{"compound": "Nd3EuO4Cl4", "space_group": "Pmm2, No. 25", "method": "r2SCAN meta-GGA", "remark": "4f levels left out", "E_hull [meV atom⁻¹]": 3, "density ρ [g cm⁻³]": 5.94, "total magnetization excluding the 4f moments of neodymium [μB per formula unit]": 6}
{"compound": "PdAu6Sn", "space_group": "P-6m2, No. 187", "method": "r2SCAN meta-GGA", "Pd 4d contribution to N(EF) in states per eV per Pd atom": 0.33, "Au 5d contribution to N(EF) in states per eV per Au atom": 0.093, "Sn 5s contribution to N(EF) in states per eV per Sn atom": 0.16, "Sn 5p contribution to N(EF) in states per eV per Sn atom": 0.38}
{"compound": "ordered Y2Ga0.5Al0.5", "space_group": "C2/c, No. 15", "method": "r2SCAN meta-GGA", "resistivity–mean free path product along the worst axis [×10⁻¹⁶ Ω m²]": 41.9, "current spin polarization [%]": -12}
{"compound": "CdMnGa4S8", "space_group": "P-4, No. 81", "method": "r2SCAN meta-GGA", "valence-band separation Ev1 − Ev2 within the VBM spin channel [eV]": 0.11}